crystal & symmetry & case & method & remark & result & expt. \\
\hline
titanium orthosilicate (TiSiO₄) & F4̄3m & Al(Si), 1-in-4 replacement & PET-OMat-S+D3(BJ) (machine-learned potential) & - & substitution energy 2.21 eV & - \\
Hf₂ZrSe₄Te₂ & C2/m & 2D slab, 1 ML & PBE+D3(BJ) & - & E_vac − EF 4.90 eV & - \\
InAlP₂ & P3m1 & neutral Vac(In), 36-site supercell & PBE & doubtful & net spin magnetisation per cell 0.253 μB; maximum site-projected spin moment 0.134 μB & - \\
Ti₂Al₂CN(010) surface & Imm2 & 4.2 Å thick layer & PBEsol & - & E_vac − EF 3.75 eV & - \\
PtGeSb₂Te₅ & P3m1 & Sn(Sb) (site 1 of 2), dopant: Sn, 25% & r2SCAN & - & density of electronic states g(E) within roughly 0.4 eV on either side of the Fermi level 0.470 states/eV per atom & - \\
1T-tantalum disulphide & - & Br(S), 1-in-18 replacement & PET-OMat-S (machine-learned potential) & doubtful: it includes the strain energy of another functional's geometry & substitution energy -0.19 eV & - \\
KCNS & Pbcm & Ca substituting for K, 12.5% Ca & LDA & - & computed max. energy gap near EF 3.494 eV; computed E_LUMO − E_HOMO 0.000 eV & - \\
Ti₇NbN₈ & C2/m & - & r2SCAN & - & density of electronic states g(E) within roughly 0.4 eV on either side of the Fermi level 0.391 states/eV per atom & - \\
TiIn & P-6m2 & - & r2SCAN & - & density of electronic states g(E) within roughly 0.2 eV on either side of the Fermi level 0.762 states/eV per atom; ⟨vF⟩ 3.640 10⁵ m/s; spin polarization P close to the Fermi level -27.61 %; maximum site-projected spin moment 0.800 μB & - \\
Al₅InSe₄S₂ & - & 2D slab & PBE & - & heat of formation -0.72 eV per atom & - \\
GeSi₃O₈ & Immm & Al(Si) (site 2 of 2), 1-in-9 replacement & PBE & - & substitution energy 0.68 eV & - \\
SnGe₃ & Pmn2₁ & As(Sn) (site 1 of 2), 1-in-8 replacement & r2SCAN & - & a-axis length 4.166 Å; b 13.57 Å; c-axis length 7.241 Å; average bond length at the dopant site (4 nearest neighbors) 2.540 Å; volumetric strain based on volume per atom -0.712 % & - \\
CuPt-ordered InGaP2 & R3m & (11-20) surface, 4.0 Å film & r2SCAN & - & surface energy per unit area 0.59 J m⁻² & - \\
HfTiN₂ & Pmmn & - & PBE & - & density of electronic states g(E) within roughly 0.2 eV on either side of the Fermi level 0.378 states/eV per atom; VRH shear modulus G 161.6 GPa; Young's modulus (Voigt–Reuss–Hill average) 400.4 GPa; νH 0.239; polycrystalline longitudinal elastic wave velocity vl 6.935 km s⁻¹; polycrystalline shear wave velocity 4.062 km s⁻¹ & - \\
nickeline (NiAs) & P63/mmc & neutral Ni vacancy, 32-atom cell, As-rich & PET-OMAD-S (machine-learned potential) & - & defect formation energy 0.24 eV & - \\
calcite-type nickelous carbonate & - & - & PBE & - & a-axis length 4.637 Å; c-axis length 14.87 Å & a = 4.598, c = 14.723 Å (calcite type, 299 K, X-ray diffraction) \\
iridium(IV) oxide (IrO₂) & P4₂/mnm & neutral Vac(Ir), 24-site supercell & PBEsol & - & density of electronic states g(E) within roughly 0.4 eV on either side of the Fermi level 0.543 states/eV per atom & - \\
Cd₂ZnS₃ & P3m1 & Sb(S) (next to 4 Cd), 1-in-12 replacement & vdW-DF-cx & doubtful: the moment doesn't fit the electron count, so bands are partly filled on this k-mesh & computed max. energy gap near EF 0.279 eV; computed E_LUMO − E_HOMO 0.000 eV & - \\
zinc blende tin monocarbide & - & - & r2SCAN & - & a-axis length 5.051 Å & - \\
In₄PAs₂Sb & P3m1 & Ge(P), 1-in-4 replacement & PBEsol & - & substitution energy 0.76 eV & - \\
Mg₂TeSe & P4̄m2 & - & PET-MAD-S 1.6 (machine-learned potential) & - & V/N 29.9 Å³/atom & - \\
alpha-AlF3 & R-3c & neutral Al vacancy, 32-atom cell & r2SCAN+rVV10 & - & computed max. energy gap near EF 8.020 eV; computed E_LUMO − E_HOMO 0.211 eV & undoped AlF3 (R-3c): band gap 11.0 eV (approximate value) \\
Ga₃P₂As(100) surface & I4̄m2 & 3.9 Å thick layer & LDA & - & electron affinity χ 3.81 eV & - \\
Al4Se3S & P3m1 & neutral Cu interstitial, 32-atom cell, from the pure elements & r2SCAN+D3(BJ) & doubtful: it includes the strain energy of another functional's geometry & defect formation energy 1.21 eV & - \\